Calculated properties

Al₇GaP₃As₅ (space group Pm), neutral aluminum monovacancy (site 7 of 7), 32-atom supercell, referenced to the pure elements by SG4 -> energy of formation 4.00 eV
Rh3Ga2Al2 (space group R-3m), Sn substituting for Al, 1 in 8 by DFT (r2SCAN) -> energy of substitution 1.39 eV
In₃Ag₂ (space group C2/m) by MACE-MPA-0 (machine-learned potential) -> mean atomic volume 22.5 Å^3/atom
In₂CuNb (space group P4/mmm), molybdenum substitutional on niobium, substituted fraction x = 1/8 by optPBE-vdW -> energy of substitution 1.03 eV
Ni₆TiGe₆ (space group P6/mmm), (10-11)-oriented surface, film thickness 11.3 Å by MACE-MPA-0 (machine-learned potential) -> surface energy 1.29 J/m^2
CdBeGe₂As₄ (space group I-4), bismuth substitutional on cadmium, substituted fraction x = 1/5 by hybrid DFT (HSE06) -> calculated HOMO-LUMO gap 0.000 eV
Al₃CuIr₂Ru₂ (space group R-3m) by PET-OMAD-S (machine-learned potential) (remark: without LO-TO splitting) -> highest phonon wavenumber at q = 0 (without LO–TO splitting) 349 1/cm
RbTbCdTe3 (space group Cmcm) by r2SCAN0 (remark: not the ground state) -> maximum atom-resolved spin moment 5.894 μ_B
pyrite CoS₂, neutral cobalt monovacancy, supercell of 24 atoms, under cobalt-rich conditions by rSCAN (remark: doubtful: it includes the strain energy of another functional's geometry) -> energy of formation 1.60 eV
HfGe₂Si₃N₈ (space group C2/m), indium substitutional on silicon (6-fold site), substituted fraction x = 1/6 by DFT (PBEsol) -> calculated HOMO-LUMO gap 0.000 eV
Zn₇HgSeTe₇ (space group Pm), neutral zinc monovacancy (site 7 of 7), 32-atom supercell, referenced to the pure elements by hybrid DFT (HSE06) (remark: doubtful: it includes the strain energy of another functional's geometry) -> energy of formation 2.91 eV
Sr2Ag6In (space group P-3m1), (11-20) surface, 12.3 Å film by PET-OMAD-S (machine-learned potential) -> surface energy 0.78 J/m^2
Sn₂NiFeV₂ (space group I-42d), neutral nickel monovacancy, cell size N_atoms = 24 by hybrid DFT (HSE06) -> calculated largest spacing between adjacent energy levels near the Fermi level 0.500 eV, calculated HOMO-LUMO gap 0.500 eV
Al₄AuPd (space group P4/mmm) by MACE-MPA-0 (machine-learned potential) -> stiffness matrix element C44 51.91 GPa, VRH Poisson's ratio 0.331, polycrystalline longitudinal sound velocity 5.060 km s⁻¹, transverse acoustic velocity vT in polycrystalline form 2.544 km s⁻¹, Debye temperature derived from elastic moduli 324.4 K
GaFe₂Sr₃O₉ (space group P-3m1), zinc substitutional on iron, substituted fraction x = 1/6 by hybrid DFT (HSE06) -> DOS within ~0.4 eV of EF 0.056 states/eV per atom, electron spin polarization in an energy window around EF 5.74 %, total spin magnetic moment of the cell 15 μ_B, maximum atom-resolved spin moment 2.964 μ_B
Zr2TiGeO8 (space group P1), neutral O vacancy (site 4 of 4), 36-atom cell, from the pure elements by hybrid DFT (HSE06) -> energy of formation 6.08 eV